At the r²SCAN level, Ti4AlSb [C2/m] shows an average Ti Bader charge of 0.55 e, an average Al Bader charge of -0.72 e and an average Sb Bader charge of -1.50 e.
At the r²SCAN level, orthorhombic InRuSc$_3$ [Fmmm] shows an average Sc Bader charge of 1.37 e, an average Ru Bader charge of -2.55 e and an average In Bader charge of -1.57 e.
According to r²SCAN, orthorhombic Co$_5$LaSi$_3$ [Cmcm] has an average La Bader charge of 1.58 e, an average Co Bader charge of -0.32 e and an average Si Bader charge of 0.01 e.
At the r2SCAN+rVV10 level, K4CuAgAs2 [C2/m] shows an average K Bader charge of 0.74 e, an average Cu Bader charge of -0.13 e, an average Ag Bader charge of -0.28 e and an average As Bader charge of -1.27 e.